- CoAlO3 (R-3): DFT-PBEsol (remark: doubtful) calculated band gap 1.2 eV
- Al3InP3As (Cm, no. 8): HSE06@PBE calculated band gap 2.0 eV
- Li4AsP3Se8 (Cm, no. 8): DFT-r2SCAN calculated band gap 0.3 eV
- Al2ScInO6 (P2_1/c, no. 14): PBE0 calculated band gap 4.2 eV